## Cu$_{2}$CdSiS$_{4}$ (space group C2/m)
hybrid DFT (HSE06) results
calculated E$_{g}$: 2.16 eV
experiment: Cu2CdSiS4 (wurtz-stannite, Pmn21): band gap = 2.45 eV (300 K, indirect)

## AlB2-type VB$_{2}$ (space group P6/mmm)
DFT (r2SCAN) results
ΔH$_{f}$: -0.77 eV atom⁻¹
experiment: formation enthalpy = -203.8 kJ/mol (298.15 K)